Formula & Space group & Case & Theory & Remark & Result \\
\hline
amorphous phase of In-Ga-Zn-O with 2:1:2 cation stoichiometry & - & O atom (neighbours In at 2.11 Å (which has 5 O), In at 2.18 Å (6 O), In at 2.18 Å (6 O), In at 2.46 Å (6 O)), defect-free, quenched sample 2, 1 eV broadening, energy scale calibrated to ZnO's measured peak & r2SCAN with a full core hole & such values missed their lab check; a learned potential made the glass & photon energy at which the O K-edge absorption cross section first reaches 0.25 Mb 531.57 eV; O K-edge XAS intensity-weighted average energy (IWAE, 528–548 eV) 538.02 eV; oxygen K-edge absorption peak energy (1st of 2 peaks) 533.5 eV; position of the 2nd of 2 oxygen K-edge absorption peaks 537.5 eV \\
gaseous NbBr4 & - & - & ωB97M-V//PBE0-D3(BJ) & - & ground-state spin multiplicity (2S+1) 2 \\
rhombohedral aluminum fluoride & - & substitutional zinc impurity at the aluminum site (ZnAl) & DD-RSH-CAM & a lower state may be missing; the host's gap may be too wide; this method missed its lab check & (0/+) CTL above the VBM 3.56 eV; (0/+) CTL below the CBM 11.95 eV; (−/0) CTL above the VBM 4.40 eV; (−/0) CTL below the CBM 11.12 eV \\
transition state of the gas-phase protolysis MoOCl4 + (CH3)3CNH2 → MoO((CH3)3CNH)Cl3 + HCl & - & singlet path & ωB97X-D3(BJ) & - & breaking Mo–Cl bond length 3.01 Å; MBO of the breaking Mo–Cl bond 0.36; breaking H–N bond length 1.47 Å; MBO of the breaking H–N bond 0.20; bond-forming Mo···N distance 2.04 Å; Mayer bond order between the bond-forming Mo and N atoms 0.84 \\
amorphous SiO2 with one OH group to six Si (modelled as Si36O75H6) & - & reaction Si-O + NH3 → Si-NH2 + H-O of one molecule with one Si-O bond, at one 1.61 Å bond picked as typical, with the attacked Si bonded to 4 O, and the leaving O to 2 Si at an angle of 156° to the bond & r2SCAN on r2SCAN+rVV10 geometries & the same calculation in r2SCAN+rVV10 missed its lab check on reaction energies; the glass is a bond-switching model & reaction energy relative to the gas-phase molecule and the pristine glass (negative = exothermic) 1.31 eV \\
Si$_{3}$N$_{4}$ (amorphous, 4.3 NH$_{2}$ + 4.3 NH per nm²) & - & N atom (bonded to 3 H, and to Si of the surface; donating an H bond to N) of intact adsorbed NH3, coverage 0.86 per nm² & PBEsol ΔSCF on r2SCAN+rVV10 geometries & not checked against measurements; one small patch, and a learned potential made the glass; the surface is metastable, as it has a lower form & N 1s core-level shift with respect to N bound to 3 H atoms in gaseous NH$_{3}$ -1.00 eV \\
added Sn atom in a-Al$_{2}$O$_{3}$ & - & charge +3, Fermi level at mid-gap, mean over cells' lowest sites & r2SCAN+rVV10 on r2SCAN geometries & not checked against measurements; a learned potential made the glass & solution energy referenced to bulk Sn 2.73 eV; solution energy (atomic Sn reference) -0.66 eV \\
cubic Y2O3 & Ia-3 & interstitial Al & HSE06 & a lower state may be missing; a charge may not be stable; the host's gap may be too narrow; this method missed its lab check & (+/2+) CTL above the VBM 4.75 eV; (+/2+) CTL below the CBM 0.90 eV; (0/+) CTL above the VBM 4.78 eV; (0/+) CTL below the CBM 0.87 eV \\
amorphous InGaZnO$_{4}$ cooled from the melt at 3 K/ps & - & O atom (bonded to 1 Ga and 3 Zn; 2.51 Å from the defect) at interstitial H (charge -1; as H on metal; nearest metals Zn at 1.6 Å, Zn at 1.9 Å, In at 2.5 Å, Zn at 2.7 Å and In at 2.8 Å) & HSE06 on r2SCAN geometries & such values missed their lab check; a learned potential made the glass; usually not the lowest form at this charge; includes a lasting rearrangement of the glass & ¹⁷O QCC (C_Q) 2.04 MHz \\
clean TiN (100) facet & - & reaction [C4H9S]* + Mo(NMe2)4 → NMe2* + [C4H9S]Mo(NMe2)3 (Mo(NMe2)4 = tetrakis(dimethylamido)molybdenum) at a full inhibitor layer of butanethiol (bound by BuSH → C4H9S* + ½ H2; 5.6 per nm²), 1.78 nm² cell, gas at 10 Pa & transition-state theory on rev-vdW-DF2//r2SCAN+rVV10 & not checked against measurements; from a constrained structure, not a true saddle; its electronic state is in doubt; the final products' energy is unknown; the reference layer relaxed to a lower form; with estimated vibrations & log10 of net reaction events per site per second at 150 °C, disregarding competing reactions -91.1; log10 of net reaction events per site per second at 250 °C, disregarding competing reactions -75.0; log10 of net reaction events per site per second at 350 °C, disregarding competing reactions -64.0 \\
zinc blende Ge$_{0.5}$Si$_{0.5}$ & F$\bar{4}$3m & substitutional yttrium impurity at the silicon site (YSi) & G₀W₀@r2SCAN + r2SCAN relaxation energies & not converged with the cell's size; a charge may not be stable; less sure for a partly filled d or f shell; not checked against measurements & (0/+) CTL above the VBM 0.39 eV; (−/0) CTL above the VBM 0.46 eV \\
3-layer MoS$_{2}$ with AbA BcB CbC stacking & - & sites lettered from the bottom, anions in capitals & rev-vdW-DF2 with spin-orbit coupling & not checked against measurements & vacuum-aligned VBM at Γ (upper-side vacuum) -5.612 eV; contribution of layer 1 from the bottom to the valence band maximum 19 %; contribution of layer 2 from the bottom to the valence band maximum 60 %; contribution of layer 3 from the bottom to the valence band maximum 21 %; conduction-band minimum (CBM) located 0.53 of the way from Γ to K, measured from the upper-surface vacuum level -4.563 eV; contribution of layer 1 from the bottom to the conduction band minimum 36 % \\